First-principles data

transition-state theory on rev-vdW-DF2//r2SCAN+rVV10 gives the reaction O-H* + HfCpCl3 → O-Hf(C5H5)Cl2* + HCl (HfCpCl3 = trichloro(cyclopentadienyl)hafnium) on amorphous SiO2 with 4.1 OH/nm² (at a gas pressure of 10 Pa, in a 1.45 nm² simulation cell) (remark: not checked against measurements; one patch of a glass that a learned potential made; the slab has a lower form) an activation energy from the local Arrhenius slope for gaseous product desorption at 250 °C of 0.22 eV and a log10 k in s⁻¹ for the product desorption step at 250 °C of 12.3. transition-state theory on rev-vdW-DF2//r2SCAN+rVV10 gives the reaction Si-H* + Hf(MeCp)2Me2 → Si-Hf(MeCp)2Me* + CH4 (Hf(MeCp)2Me2 = dimethylbis(methylcyclopentadienyl)hafnium) on dimerized Si(100)-(2×1) surface saturated with one H atom per dimer atom (at a gas pressure of 10 Pa, in a 1.18 nm² simulation cell) (remark: not checked against measurements) an activation energy from the local Arrhenius slope for gaseous product desorption at 250 °C of 0.08 eV and a log10 k in s⁻¹ for the product desorption step at 250 °C of 11.7. transition-state theory on optB88-vdW//r2SCAN+rVV10 gives the reaction OH* + aniline → NHPh* + H2O on Cu2O(100) with 5.6 bridging OH per nm² (a model of copper's native oxide) (1.43 nm² cell, gas at 10 Pa) (remark: not checked against measurements) an activation energy from the local Arrhenius slope for gaseous product desorption at 250 °C of 0.42 eV and a log10 k in s⁻¹ for the product desorption step at 250 °C of 11.4. transition-state theory on r2SCAN+rVV10 predicts that the reaction Cl* + BuSH → SBu* + HCl (BuSH = butanethiol) on chlorinated monoclinic HfO2(-111), with 2.3 terminal Cl and 6.9 bridging Cl per nm² (1.31 nm² cell, gas at 10 Pa) (remark: not checked against measurements; includes the strain of a crowded layer) has an activation energy from the local Arrhenius slope for gaseous product desorption at 250 °C of 0.30 eV, a log10 A (s⁻¹) for desorption of the gaseous product at 250 °C of 14.7 and a log10 k in s⁻¹ for the product desorption step at 250 °C of 11.9. transition-state theory on rev-vdW-DF2//r2SCAN+rVV10 gives the reaction O-H* + Hf(OiPr)4 → O-Hf(OiPr)3* + iPrOH (Hf(OiPr)4 = tetraisopropoxohafnium) on amorphous TiO2 with 4.1 OH/nm² (at a gas pressure of 10 Pa, in a 1.46 nm² simulation cell) (remark: not checked against measurements; includes a surface proton's move; one patch of a glass that a learned potential made; the path is probably at a poor site) an activation energy from the local Arrhenius slope for gaseous product desorption at 250 °C of 0.88 eV and a log10 k in s⁻¹ for the product desorption step at 250 °C of 9.4. transition-state theory on ωB97M-V//r2SCAN+rVV10 predicts that the reaction Mo(MeCp)(CO)2(NO) → Mo(MeCp)(CO)(NO)* + CO (Mo(MeCp)(CO)2(NO) = dicarbonyl(methylcyclopentadienyl)(nitrosyl)molybdenum) on amorphous Al2O3 with 7.2 OH/nm² (at a gas pressure of 10 Pa, in a 1.11 nm² simulation cell) (remark: not checked against measurements; one patch of a glass that a learned potential made; the slab has a lower form) has an activation energy from the local Arrhenius slope for gaseous product desorption at 250 °C of 0.11 eV and a log10 k in s⁻¹ for the product desorption step at 250 °C of 12.8. transition-state theory on optB88-vdW//r2SCAN+rVV10 gives the reaction O-H* + Hf(NMe2)4 → O-Hf(NMe2)3* + HNMe2 (Hf(NMe2)4 = tetrakis(dimethylamido)hafnium) at a full inhibitor layer of trimethoxy(propyl)silane (bound by Si(nPr)(OMe)3 + H* → SiC5H13O2* + CH4O; 1.6 per nm²), less one molecule per cell, on amorphous Ta2O5 with 4.7 OH/nm² (at a gas pressure of 10 Pa, in a 1.27 nm² simulation cell) (remark: not checked against measurements; one patch of a glass that a learned potential made; the slab has a lower form; with estimated vibrations) an activation energy from the local Arrhenius slope for gaseous product desorption at 250 °C of 0.76 eV and a log10 k in s⁻¹ for the product desorption step at 250 °C of 11.0. transition-state theory on rev-vdW-DF2//r2SCAN+rVV10 gives the reaction N-H* + MoO2Br2 → N-MoO2Br* + HBr at a full inhibitor layer of acetylacetone (enol) (bound by Hacac + NH2* → C5H7O2* + NH3; 3.4 per nm²) on amorphous Si3N4 with 4.3 NH2 and 4.3 NH per 100 Å² of surface (at a gas pressure of 10 Pa, in a 1.16 nm² simulation cell) (remark: not checked against measurements; its edge-sharing tetrahedra may be unusually reactive; one patch of a glass that a learned potential made; other bonds change too; the separated products may be too high; the slab has a lower form; with estimated vibrations) an activation energy from the local Arrhenius slope for gaseous product desorption at 400 °C of 0.50 eV and a log10 k in s⁻¹ for the product desorption step at 400 °C of 11.7. transition-state theory on r2SCAN+rVV10 gives the reaction N-H* + MoCl5 → N-MoCl4* + HCl on TiN(111) with NH adsorbed at full coverage in the would-be N positions of the next layer (at a gas pressure of 10 Pa, in a 0.93 nm² simulation cell) (remark: not checked against measurements) an activation energy from the local Arrhenius slope for gaseous product desorption at 250 °C of 0.38 eV, a log10 A (s⁻¹) for desorption of the gaseous product at 250 °C of 16.0 and a log10 k in s⁻¹ for the product desorption step at 250 °C of 12.3. transition-state theory on rev-vdW-DF2//r2SCAN+rVV10 gives the reaction [C4H10O3P]H* + Hf(NMe2)4 → [C4H10O3P]Hf(NMe2)3* + HNMe2 (Hf(NMe2)4 = tetrakis(dimethylamido)hafnium) at a full inhibitor layer of butylphosphonic acid (bound by BuPO3H2 + OH* → PC4H10O3* + H2O; 4.5 per nm²), less one molecule per cell, on hydroxylated monoclinic ZrO2(-111), with 4.5 bridging OH per nm² (1.33 nm² cell, gas at 10 Pa) (remark: not checked against measurements; a chelated product may be lower; the reference layer relaxed to a lower form; with estimated vibrations) an activation energy from the local Arrhenius slope for gaseous product desorption at 250 °C of 0.68 eV and a log10 k in s⁻¹ for the product desorption step at 250 °C of 12.9. transition-state theory on optB88-vdW//r2SCAN+rVV10 predicts that the reaction O-H* + HfCpCl3 → O-Hf(C5H5)Cl2* + HCl (HfCpCl3 = trichloro(cyclopentadienyl)hafnium) on amorphous MoO3 surface bearing 4.1 OH groups per square nanometer, a model of the native oxide on Mo metal (at a gas pressure of 10 Pa, in a 1.46 nm² simulation cell) (remark: not checked against measurements; one patch of a glass that a learned potential made) has an activation energy from the local Arrhenius slope for gaseous product desorption at 250 °C of 0.56 eV and a log10 k in s⁻¹ for the product desorption step at 250 °C of 10.7. transition-state theory on rev-vdW-DF2//r2SCAN+rVV10 gives the reaction C5H7O2* + H2O → Hacac + OH* at a full inhibitor layer of acetylacetone (enol) (bound by Hacac → C5H7O2* + ½ H2; 3.3 per nm²) on clean Mo(110) (at a gas pressure of 10 Pa, in a 1.54 nm² simulation cell) (remark: r2SCAN+rVV10 missed its lab check on layers' densities and losses; the reference surface relaxed to a lower form; with estimated vibrations) an activation energy from the local Arrhenius slope for gaseous product desorption at 250 °C of 1.33 eV and a log10 k in s⁻¹ for the product desorption step at 250 °C of 7.9. transition-state theory on r2SCAN+rVV10 predicts that the reaction [C4H9S]* + MoCl5 → Cl* + [C4H9S]MoCl4 at a full inhibitor layer of butanethiol (bound by BuSH + OH* → C4H9S* + H2O; 5.7 per nm²), less one molecule per cell, on OH-terminated wz-CoO(0001), 5.7 bridge-bonded OH per nm², a model for cobalt's native oxide (at a gas pressure of 10 Pa, in a 1.40 nm² simulation cell) (remark: not checked against measurements; in the adsorbed product the ligand only bridges to the surface; other bonds change too; with estimated vibrations) has an activation energy from the local Arrhenius slope for gaseous product desorption at 400 °C of 1.16 eV, a log10 A (s⁻¹) for desorption of the gaseous product at 400 °C of 19.2 and a log10 k in s⁻¹ for the product desorption step at 400 °C of 10.6. transition-state theory on rev-vdW-DF2//r2SCAN+rVV10 predicts that the reaction O-H* + SiMe2(NMe2)2 → O-SiMe2(NMe2)* + HNMe2 (with further changes of bonds; SiMe2(NMe2)2 = bis(dimethylamino)dimethylsilane) on model native oxide of W: a-WO3, 4.1 OH nm⁻² (at a gas pressure of 10 Pa, in a 1.46 nm² simulation cell) (remark: not checked against measurements; one patch of a glass that a learned potential made; other bonds change too) has an activation energy from the local Arrhenius slope for gaseous product desorption at 250 °C of 0.33 eV and a log10 k in s⁻¹ for the product desorption step at 250 °C of 13.0.